With r²SCAN, we obtain for ErZnAsO (space group #129) a phonon cutoff frequency of 596 cm⁻¹, a highest Γ-point LO phonon wavenumber of 556 cm⁻¹, a mean phonon frequency of 213 cm⁻¹, a Debye temperature from the first moment of the phonon density of states of 409 K, a widest phononic band gap of 87 cm⁻¹ and a vibrational zero-point energy of 39.6 meV atom⁻¹.

With r2SCAN+U, we obtain for MnTi2(PO4)3 (space group R-3c) (remark: has imaginary modes; may be too low, without LO-TO splitting) a phonon cutoff frequency of 1071 cm⁻¹.